crystal & space group & system & functional & result \\
\hline
Li2NiSi & P42/mmc & - & r2SCAN meta-GGA & volumetric mass density 3.67 g/cm^3; energy relative to competing phases 91 meV per atom; cohesive energy per atom 3.41 eV atom⁻¹; total DOS at the Fermi energy 0.19 per eV per atom \\
cubic Hf4CN3 & Pm-3m & - & r2SCAN meta-GGA & rms Fermi velocity 9.87 10⁵ m/s; plasma frequency for light polarized along a 7.53 eV; Drude plasma frequency for E ∥ b 7.53 eV; c-axis plasma frequency 7.53 eV \\
BP7O10N6 & P1 & - & r2SCAN meta-GGA & K_0 59 GPa \\
rhombohedral CaTiTa3V2Co2Ru4Sb7 & R3m & temperature: 300 & r2SCAN meta-GGA & lattice thermal conductivity along [001] at 300 K obtained by solving the BTE with r2SCAN force constants 2.76 W/mK \\